First-principles data

crystal	case	functional	remark	result
(101) surface of α-cristobalite SiO2 with a single-silanol density of 4.9 nm⁻²	O atom (in C2H7O3Si; bonded to O and Si) of the adsorbed product of the step O-SiHMe2* + O3 → O-SiMe2(OOOH)* (earlier: SiH2Me2 binds at O-H and loses H as H2), adsorption density 0.61 nm⁻²	r2SCAN on r2SCAN+rVV10 geometries	the product may have lower forms	ground-state QTAIM charge of O -0.81 e; atoms-in-molecules (AIM) charge on O with the core vacancy present and its charge counted -0.44 e; adsorbate's uptake of Bader electrons in response to core ionisation (overstates the charge transfer) 0.09
hydroxylated wurtzite ZnO(0001), with 5.6 bridging OH per nm²	surface O atom (bonded to H and Zn, and to In of the adsorbate; 0.4 Å above the adsorbate-free surface's top heavy atom) beside the adsorbed product of the step O-H* + O-InMe2* → (O)2InMe* + CH4 (earlier: InMe3 binds at O-H and loses Me as CH4), coverage 0.92 per nm²	r2SCAN on r2SCAN+rVV10 geometries	the slab has an unscreened polarization field; the product may have lower forms	ground-state QTAIM charge of O -1.30 e; atoms-in-molecules (AIM) charge on O with the core vacancy present and its charge counted -0.83 e
clean (-111)-oriented monoclinic HfO2 surface	O atom (bonded to C, and to Hf of the surface; O-C 1.19 Å, O-surface Hf 2.32 Å) of intact adsorbed CoCp(CO)2, adsorption density 0.76 nm⁻²	r2SCAN on r2SCAN+rVV10 geometries	-	ground-state QTAIM charge of O -1.27 e; atoms-in-molecules (AIM) charge on O with the core vacancy present and its charge counted -0.77 e; adsorbate's uptake of Bader electrons in response to core ionisation (overstates the charge transfer) 0.21
hafnon (HfSiO4)	nearest-neighbor La_Hf–Ti_Hf pair, charge state -1	r2SCAN	-	Bader charge on a single O atom at 1.3 Å from the defect centre -1.44 e; Bader charge on a single O atom at 1.4 Å from the defect centre -1.43 e; q_Bader(O) averaged over 2 atoms 2.6 Å from the defect center -1.44 e; q_Bader(O) averaged over 2 atoms 2.9 Å from the defect center -1.49 e; Bader charge on a single O atom at 3.2 Å from the defect centre -1.50 e; q_Bader(O) averaged over 2 atoms 3.3 Å from the defect center -1.45 e